Computed values

Task: estimate the DFT (r2SCAN) result for arsenic-site tellurium complexed with a vacancy on the arsenic sublattice in gallium(III) arsenide (GaAs) (defect charge of +2) (remark: such values missed their lab check, which had only other elements; one k-point can split like atoms by about 0.3 eV).
Answer: initial-state ΔBE(Ga 2p) vs. defect-free crystal (single atom at r = 1.6 Å from defect center) 0.97 eV, initial-state Ga 2p core-level binding-energy shift relative to the perfect crystal, averaged over 2 atoms 3.4 Å from the defect center 0.62 eV, initial-state Ga 2p core-level binding-energy shift relative to the perfect crystal, averaged over 2 atoms 3.5 Å from the defect center 1.06 eV, initial-state ΔBE(Ga 2p) vs. defect-free crystal (single atom at r = 3.8 Å from defect center) 0.80 eV and initial-state ΔBE(Ga 2p) vs. defect-free crystal (single atom at r = 4.5 Å from defect center) 0.66 eV